DFT results

* γ-BeCu, spin-orbit: if heavy: r2SCAN meta-GGA ω_log (r2SCAN, with any SOC correction) 29.2 meV, r2SCAN λ⟨ω²⟩ with spin-orbit correction where applied 498 meV²
* Sc2NbMo2C4H (R3m, No. 160), spin-orbit: if heavy: r2SCAN meta-GGA ω_log (r2SCAN, with any SOC correction) 28.5 meV, London magnetic penetration depth of the defect-free crystal (r2SCAN plus any SOC correction) 83 nm, intrinsic coherence length ξ_0 (r²SCAN, SOC-corrected where applicable) 31 nm, r2SCAN pairing gap variation over the Fermi surface, with spin-orbit correction if any 43 %, r2SCAN λ⟨ω²⟩ with spin-orbit correction where applied 1490 meV²
* CuLi (R-3m, No. 166), spin-orbit: if heavy: r2SCAN meta-GGA ω_log (r2SCAN, with any SOC correction) 13.6 meV, London magnetic penetration depth of the defect-free crystal (r2SCAN plus any SOC correction) 36 nm, intrinsic coherence length ξ_0 (r²SCAN, SOC-corrected where applicable) 2634 nm, r2SCAN λ⟨ω²⟩ with spin-orbit correction where applied 177 meV²
* BaAlGe3 (I4mm), spin-orbit: if heavy: r2SCAN meta-GGA ω_log (r2SCAN, with any SOC correction) 11.8 meV, London magnetic penetration depth of the defect-free crystal (r2SCAN plus any SOC correction) 44 nm, intrinsic coherence length ξ_0 (r²SCAN, SOC-corrected where applicable) 504 nm, r2SCAN pairing gap variation over the Fermi surface, with spin-orbit correction if any 38 %, r2SCAN λ⟨ω²⟩ with spin-orbit correction where applied 131 meV², J_d (clean limit) 10 MA/cm²
* Mo4TcSi3 (I4/mcm), spin-orbit: if heavy: r2SCAN meta-GGA ω_log (r2SCAN, with any SOC correction) 20.5 meV, London magnetic penetration depth of the defect-free crystal (r2SCAN plus any SOC correction) 71 nm, intrinsic coherence length ξ_0 (r²SCAN, SOC-corrected where applicable) 41 nm, r2SCAN pairing gap variation over the Fermi surface, with spin-orbit correction if any 38 %, r2SCAN λ⟨ω²⟩ with spin-orbit correction where applied 391 meV²
* MoScTc7Zr3 (P3m1, No. 156), spin-orbit: if heavy: r2SCAN meta-GGA ω_log (r2SCAN, with any SOC correction) 13.4 meV, London magnetic penetration depth of the defect-free crystal (r2SCAN plus any SOC correction) 85 nm, superconducting coherence length in the clean limit 8 nm, r2SCAN pairing gap variation over the Fermi surface, with spin-orbit correction if any 35 %, r2SCAN λ⟨ω²⟩ with spin-orbit correction where applied 406 meV²
* ScZrH6 (Pm-3), spin-orbit: if heavy: r2SCAN meta-GGA ω_log (r2SCAN, with any SOC correction) 54.9 meV, London magnetic penetration depth of the defect-free crystal (r2SCAN plus any SOC correction) 44 nm, intrinsic coherence length ξ_0 (r²SCAN, SOC-corrected where applicable) 53 nm, r2SCAN pairing gap variation over the Fermi surface, with spin-orbit correction if any 102 %, r2SCAN λ⟨ω²⟩ with spin-orbit correction where applied 4334 meV²
* BBe4C (P4/mmm, No. 123), spin-orbit: if heavy: r2SCAN meta-GGA ω_log (r2SCAN, with any SOC correction) 55.2 meV, London magnetic penetration depth of the defect-free crystal (r2SCAN plus any SOC correction) 38 nm, intrinsic coherence length ξ_0 (r²SCAN, SOC-corrected where applicable) 558 nm, r2SCAN pairing gap variation over the Fermi surface, with spin-orbit correction if any 34 %, r2SCAN λ⟨ω²⟩ with spin-orbit correction where applied 1710 meV²
* C3Mo2Zr2 (C2/m, No. 12), spin-orbit: if heavy: r2SCAN meta-GGA ω_log (r2SCAN, with any SOC correction) 27.9 meV, London magnetic penetration depth of the defect-free crystal (r2SCAN plus any SOC correction) 60 nm, intrinsic coherence length ξ_0 (r²SCAN, SOC-corrected where applicable) 209 nm, r2SCAN pairing gap variation over the Fermi surface, with spin-orbit correction if any 38 %, r2SCAN λ⟨ω²⟩ with spin-orbit correction where applied 834 meV²
* B4RhRu2Tc (P-6m2, No. 187), spin-orbit: if heavy: r2SCAN meta-GGA ω_log (r2SCAN, with any SOC correction) 35.9 meV, r2SCAN λ⟨ω²⟩ with spin-orbit correction where applied 643 meV²
* Ba6O5 (P4/mmm, No. 123), spin-orbit: if heavy: r2SCAN meta-GGA ω_log (r2SCAN, with any SOC correction) 10.7 meV, λ_L (clean limit) 106 nm, intrinsic coherence length ξ_0 (r²SCAN, SOC-corrected where applicable) 1104 nm, r2SCAN λ⟨ω²⟩ with spin-orbit correction where applied 116 meV²
* CaF2-type CoSi2, spin-orbit: if heavy: r2SCAN meta-GGA ω_log (r2SCAN, with any SOC correction) 27.4 meV, London magnetic penetration depth of the defect-free crystal (r2SCAN plus any SOC correction) 36 nm, intrinsic coherence length ξ_0 (r²SCAN, SOC-corrected where applicable) 1995 nm, r2SCAN λ⟨ω²⟩ with spin-orbit correction where applied 438 meV²
* C5N3Nb4Ti4 (R-3m, No. 166), spin-orbit: if heavy: r2SCAN meta-GGA ω_log (r2SCAN, with any SOC correction) 30.4 meV, London magnetic penetration depth of the defect-free crystal (r2SCAN plus any SOC correction) 45 nm, intrinsic coherence length ξ_0 (r²SCAN, SOC-corrected where applicable) 50 nm, r2SCAN pairing gap variation over the Fermi surface, with spin-orbit correction if any 31 %, r2SCAN λ⟨ω²⟩ with spin-orbit correction where applied 1203 meV²
* Si3Tc5 (P63/mcm, No. 193), spin-orbit: if heavy: r2SCAN meta-GGA ω_log (r2SCAN, with any SOC correction) 22.2 meV, London magnetic penetration depth of the defect-free crystal (r2SCAN plus any SOC correction) 68 nm, intrinsic coherence length ξ_0 (r²SCAN, SOC-corrected where applicable) 248 nm, r2SCAN pairing gap variation over the Fermi surface, with spin-orbit correction if any 73 %, r2SCAN λ⟨ω²⟩ with spin-orbit correction where applied 302 meV²
* CaInSi (P3m1, No. 156), spin-orbit: if heavy: r2SCAN meta-GGA ω_log (r2SCAN, with any SOC correction) 7.8 meV, London magnetic penetration depth of the defect-free crystal (r2SCAN plus any SOC correction) 71 nm, intrinsic coherence length ξ_0 (r²SCAN, SOC-corrected where applicable) 79 nm, r2SCAN pairing gap variation over the Fermi surface, with spin-orbit correction if any 57 %, r2SCAN λ⟨ω²⟩ with spin-orbit correction where applied 149 meV², superconducting thermodynamic critical field B_c at T = 0 K 43 mT
* TiNb2C3 (Immm), spin-orbit: if heavy: r2SCAN meta-GGA ω_log (r2SCAN, with any SOC correction) 33.6 meV, London magnetic penetration depth of the defect-free crystal (r2SCAN plus any SOC correction) 41 nm, intrinsic coherence length ξ_0 (r²SCAN, SOC-corrected where applicable) 80 nm, r2SCAN pairing gap variation over the Fermi surface, with spin-orbit correction if any 35 %, r2SCAN λ⟨ω²⟩ with spin-orbit correction where applied 1323 meV²
* C2TiV (P-3m1, No. 164), spin-orbit: if heavy: r2SCAN meta-GGA ω_log (r2SCAN, with any SOC correction) 25.6 meV, London magnetic penetration depth of the defect-free crystal (r2SCAN plus any SOC correction) 79 nm, intrinsic coherence length ξ_0 (r²SCAN, SOC-corrected where applicable) 17 nm, r2SCAN pairing gap variation over the Fermi surface, with spin-orbit correction if any 81 %, r2SCAN λ⟨ω²⟩ with spin-orbit correction where applied 1259 meV²
* InNNi3 (Pm-3m, No. 221), spin-orbit: if heavy: r2SCAN meta-GGA ω_log (r2SCAN, with any SOC correction) 18.2 meV, r2SCAN λ⟨ω²⟩ with spin-orbit correction where applied 154 meV², J_d (clean limit) 0.00 MA/cm²
* B2Mo (R-3m, No. 166), spin-orbit: if heavy: r2SCAN meta-GGA ω_log (r2SCAN, with any SOC correction) 25.4 meV, London magnetic penetration depth of the defect-free crystal (r2SCAN plus any SOC correction) 45 nm, intrinsic coherence length ξ_0 (r²SCAN, SOC-corrected where applicable) 82 nm, r2SCAN pairing gap variation over the Fermi surface, with spin-orbit correction if any 74 %, r2SCAN λ⟨ω²⟩ with spin-orbit correction where applied 981 meV²
* AlB2-type B2Sc, spin-orbit: if heavy: r2SCAN meta-GGA ω_log (r2SCAN, with any SOC correction) 53.6 meV, London magnetic penetration depth of the defect-free crystal (r2SCAN plus any SOC correction) 41 nm, intrinsic coherence length ξ_0 (r²SCAN, SOC-corrected where applicable) 6564 nm, r2SCAN λ⟨ω²⟩ with spin-orbit correction where applied 1171 meV²
* In3S4 (Fd-3m, No. 227), spin-orbit: if heavy: r2SCAN meta-GGA ω_log (r2SCAN, with any SOC correction) 9.9 meV, London magnetic penetration depth of the defect-free crystal (r2SCAN plus any SOC correction) 87 nm, intrinsic coherence length ξ_0 (r²SCAN, SOC-corrected where applicable) 22 nm, r2SCAN pairing gap variation over the Fermi surface, with spin-orbit correction if any 40 %, r2SCAN λ⟨ω²⟩ with spin-orbit correction where applied 366 meV²
* CaMgB4 (P6/mmm), spin-orbit: if heavy: r2SCAN meta-GGA ω_log (r2SCAN, with any SOC correction) 50.1 meV, London magnetic penetration depth of the defect-free crystal (r2SCAN plus any SOC correction) 49 nm, intrinsic coherence length ξ_0 (r²SCAN, SOC-corrected where applicable) 23 nm, r2SCAN pairing gap variation over the Fermi surface, with spin-orbit correction if any 195 %, r2SCAN λ⟨ω²⟩ with spin-orbit correction where applied 2419 meV²
* Mg4RhCu6P6 (Im-3m), spin-orbit: if heavy: r2SCAN meta-GGA ω_log (r2SCAN, with any SOC correction) 15.9 meV, London magnetic penetration depth of the defect-free crystal (r2SCAN plus any SOC correction) 72 nm, intrinsic coherence length ξ_0 (r²SCAN, SOC-corrected where applicable) 650 nm, r2SCAN λ⟨ω²⟩ with spin-orbit correction where applied 195 meV²
* N2TiZr (I41/amd, No. 141), spin-orbit: if heavy: r2SCAN meta-GGA ω_log (r2SCAN, with any SOC correction) 24.0 meV, London magnetic penetration depth of the defect-free crystal (r2SCAN plus any SOC correction) 37 nm, intrinsic coherence length ξ_0 (r²SCAN, SOC-corrected where applicable) 28 nm, r2SCAN pairing gap variation over the Fermi surface, with spin-orbit correction if any 32 %, r2SCAN λ⟨ω²⟩ with spin-orbit correction where applied 1143 meV²
* CdInNi2 (Fm-3m, No. 225), spin-orbit: if heavy: r2SCAN meta-GGA ω_log (r2SCAN, with any SOC correction) 10.8 meV, twice the first moment of the Eliashberg function α²F(ω) 52 meV²
* ScZr2 (Cmcm, No. 63), spin-orbit: if heavy: r2SCAN meta-GGA ω_log (r2SCAN, with any SOC correction) 13.7 meV, London magnetic penetration depth of the defect-free crystal (r2SCAN plus any SOC correction) 101 nm, intrinsic coherence length ξ_0 (r²SCAN, SOC-corrected where applicable) 26 nm, r2SCAN pairing gap variation over the Fermi surface, with spin-orbit correction if any 47 %, r2SCAN λ⟨ω²⟩ with spin-orbit correction where applied 197 meV²
* Li2N4Zr3 (R-3m, No. 166), spin-orbit: if heavy: r2SCAN meta-GGA ω_log (r2SCAN, with any SOC correction) 24.8 meV, London magnetic penetration depth of the defect-free crystal (r2SCAN plus any SOC correction) 67 nm, intrinsic coherence length ξ_0 (r²SCAN, SOC-corrected where applicable) 20 nm, r2SCAN pairing gap variation over the Fermi surface, with spin-orbit correction if any 48 %, r2SCAN λ⟨ω²⟩ with spin-orbit correction where applied 1260 meV²
* CrB-type VB (Cmcm), spin-orbit: if heavy: r2SCAN meta-GGA ω_log (r2SCAN, with any SOC correction) 42.7 meV, r2SCAN λ⟨ω²⟩ with spin-orbit correction where applied 497 meV²
* MgSc3Tc15VZr4 (P3m1, No. 156), spin-orbit: if heavy: r2SCAN meta-GGA ω_log (r2SCAN, with any SOC correction) 15.3 meV, London magnetic penetration depth of the defect-free crystal (r2SCAN plus any SOC correction) 87 nm, intrinsic coherence length ξ_0 (r²SCAN, SOC-corrected where applicable) 20 nm, r2SCAN pairing gap variation over the Fermi surface, with spin-orbit correction if any 44 %, r2SCAN λ⟨ω²⟩ with spin-orbit correction where applied 303 meV²
* NTi, spin-orbit: if heavy: r2SCAN meta-GGA ω_log (r2SCAN, with any SOC correction) 33.6 meV, London magnetic penetration depth of the defect-free crystal (r2SCAN plus any SOC correction) 33 nm, intrinsic coherence length ξ_0 (r²SCAN, SOC-corrected where applicable) 49 nm, r2SCAN pairing gap variation over the Fermi surface, with spin-orbit correction if any 36 %, r2SCAN λ⟨ω²⟩ with spin-orbit correction where applied 1271 meV²
* RhSiZr (P-62m, No. 189), spin-orbit: if heavy: r2SCAN meta-GGA ω_log (r2SCAN, with any SOC correction) 16.6 meV, London magnetic penetration depth of the defect-free crystal (r2SCAN plus any SOC correction) 91 nm, intrinsic coherence length ξ_0 (r²SCAN, SOC-corrected where applicable) 68 nm, r2SCAN pairing gap variation over the Fermi surface, with spin-orbit correction if any 60 %, r2SCAN λ⟨ω²⟩ with spin-orbit correction where applied 283 meV²
* pyrite CuS2, spin-orbit: if heavy: r2SCAN meta-GGA ω_log (r2SCAN, with any SOC correction) 17.9 meV, London magnetic penetration depth of the defect-free crystal (r2SCAN plus any SOC correction) 55 nm, intrinsic coherence length ξ_0 (r²SCAN, SOC-corrected where applicable) 304 nm, r2SCAN pairing gap variation over the Fermi surface, with spin-orbit correction if any 27 %, r2SCAN λ⟨ω²⟩ with spin-orbit correction where applied 272 meV²